Calculated properties

Within r2SCAN, Ba2Pt4AuAs3 (space group P-4m2) is found to have a real permittivity ε′ at 633 nm of 3.3 and an imaginary part of the dielectric constant at a wavelength of 633 nm of 16.

Br4FeTl (space group Pnna) was studied in r2SCAN+U+rVV10, where its average Bader charge of Tl equals 0.73 e, its average Bader charge of Fe equals 1.42 e and its average Bader charge of Br equals -0.54 e.

Within r2SCAN+rVV10, K2NaIrBr6 (space group R-3) is found to have a me* in the ab plane of 1.2 m_0 and a me* along c of 0.86 m_0.

EuO6PtSr2 (space group P21/c) was studied in r2SCAN, where its computed band gap including spin-orbit coupling equals 0.00 eV.